First-principles data

## Al(CH3)3_ads + WOF4_ads → Al(CH3)3F_ads + WOF3_ads over W(110)
rev-vdW-DF2 results
remark: further bonds break past the saddle
W-F distance in the transition state (breaking bond): 2.19 Å
Al-F distance in the transition state (forming bond): 2.85 Å
magnitude of the transition state's imaginary frequency (rigid slab): 71 cm-1
net Bader charge on the adsorbate in the transition state: -1.72 e
zero-point correction to the forward barrier: 0.03 eV